With HSEsol, we obtain for the (110) surface of FeNi5 (P4/mmm) (10.4 Å film) (remark: doubtful: it includes the strain energy of another functional's geometry) a surface formation energy of 2.02 J/m².

Calculations on MgNb2S4 (001) (Pnnm, no. 58) (6.7 Å film) with r2SCAN meta-GGA yield a surface formation energy of 1.54 J/m².

Calculations on the (001) surface of CaAlF6 (Fm-3m) (8.1 Å film) with DFT (PBEsol) yield a surface formation energy of 0.30 J/m².

With DFT (PBEsol), we obtain for AuGaSe2 (101) (P42/m, no. 84) (13.2 Å film) a surface formation energy of 0.27 J/m².